When ScPdSn (F-43m, cubic) is calculated with PBEsol, the C44 is 32.92 GPa, the VRH Poisson's ratio is 0.350, the polycrystalline longitudinal elastic wave velocity v_l is 4.625 km s⁻¹, the v_t (polycrystal) is 2.219 km s⁻¹ and the elastic-constant Debye temperature T_D is 268.9 K.
As measured, NbS2 (rhombohedral, R3m) at ambient pressure has a density of 4.4 g/cm³ (298 K). We ran PBEsol on NbS2 (P42/mnm, tetragonal) (pressurized to 2.5 GPa) and found that its a is 5.967 Å, its c is 3.267 Å, its mass density is 4.483 g/cm^3, its mean nearest-neighbour distance is 2.400 Å and its mean bond length between the S site and its 3 nearest neighbours is 2.420 Å.
We ran r2SCAN on GaNbO4 (C2/m, monoclinic) ((001)-plane biaxial strain: +1.5%) and found that its longest O–X distance (X = first-shell neighbor) is 2.196 Å and its perpendicular strain ε_⊥ along the (001) normal is -1.028 %.
When RbK2ReO4 (I-4, tetragonal) ((001)-plane biaxial strain: +1.6%) is calculated with HSE06, the theoretical band gap is 3.43 eV.